Computed values

Calculations on a surface Al atom (bonded to 3 O and F; 1.7 Å below the adsorbate-free surface's top heavy atom) beside reacted InMe3 (split into C2H6In (on F) and CH3 (on Al)) on amorphous Al2O3 bearing 7.2 fluorine atoms per square nanometer (surface concentration Γ = 0.90 nm⁻²) with HSE06 ΔSCF on r2SCAN+rVV10 geometries (remark: its lab check passed, but had no case like this; one small patch, and a learned potential made the glass; the surface is metastable, as it has a lower form; other products may be lower) yield an Al 2p3/2 relative binding energy (substrate line set to zero) of -0.66 eV.

With PBEsol ΔSCF on r2SCAN+rVV10 geometries, we obtain for a surface Al atom (bonded to 3 N, and to S of the adsorbate; 0.1 Å above the adsorbate-free surface's top heavy atom) beside reacted H2S (split into SH (on Al) and H (on N)) on bare AlN(10-10) surface (surface concentration Γ = 1.08 nm⁻²) (remark: its lab check passed, but had no case like this; other products may be lower) an Al 2p3/2 relative binding energy (substrate line set to zero) of 0.49 eV.

Calculations on a surface Al atom (bonded to 6 Ru and 4 Al, and to Cl of the adsorbate; level with the adsorbate-free surface's top heavy atom) beside reacted AlMeCl2 (split into CH3AlCl (on Ru) and Cl (on Al and Ru)) on bare RuAl(110) (coverage 1.00 per nm²) with RPBE ΔSCF on r2SCAN+rVV10 geometries (remark: its lab check passed, but had no case like this; other products may be lower) yield an Al 2p3/2 relative binding energy (substrate line set to zero) of 0.78 eV.

With PBEsol ΔSCF on r2SCAN+rVV10 geometries, we obtain for a surface Al atom (bonded to 6 Ni and 3 Al, and to O of the adsorbate; 0.2 Å above the adsorbate-free surface's top heavy atom) beside intact adsorbed MoOCl4 on bare NiAl(110) surface (surface concentration Γ = 1.08 nm⁻²) (remark: its lab check passed, but had no case like this; may be in another magnetic state; at best metastable, as a reacted form is lower) an Al 2p3/2 relative binding energy (substrate line set to zero) of 0.32 eV.

Calculations on an Al atom (bonded to 3 C, and to N of the surface) of intact adsorbed AlEt3 on β-Si3N4(0001) with 6.0 NH2 and 6.0 NH per nm² (coverage 0.67 per nm²) with HSE06 ΔSCF on r2SCAN+rVV10 geometries (remark: not checked against measurements) yield an Al 2p3/2 binding energy shift with respect to Al bound to 3 C in gas-phase triethylaluminum of -3.18 eV.

With HSE06 ΔSCF on r2SCAN+rVV10 geometries, we obtain for an Al atom (in C2H5Al; bonded to C, and to 2 O of the surface) of the adsorbed product of the step O-H* + O-AlEt2* → (O)2AlEt* + C2H6 (earlier: AlEt3 monomer binds at O-H and loses Et as C2H6) on a-SiO2 functionalized with OH at 4.1 groups/nm² (surface concentration Γ = 0.69 nm⁻²) (remark: not checked against measurements; one small patch, and a learned potential made the glass; the surface is metastable, as it has a lower form; the product may have lower forms) an Al 2p3/2 binding energy shift with respect to Al bound to 3 C in gas-phase triethylaluminum of 1.71 eV.